DFT results

Formula  Symmetry  Case  Method  max. atomic spin moment ms [Bohr magnetons]  observed
K2MnTe2  C2/c  -  LDA  4.634  -
KFeS2  C2/c  -  PBEsol  2.660  ordered moment = 2.43 μB (for Fe, moment 13 deg from chain axis)
O3-type NaCrS2 (11-20)  -  7.1 Å film  BLYP  2.933  -
LiMnRhO4  Imma  -  r2SCAN  2.898  -